diamond cubic Si, Asᵢ, charge 0, spin 1/2, about Cs symmetry, nucleus: Si with 1 As at 2.27 Å and 3 Si at 2.28 to 2.37 Å, 2.27 Å from the atom with the most spin | r2SCAN on HSE06 geometries | net spin on the atom (in its Voronoi cell): 0.065 electrons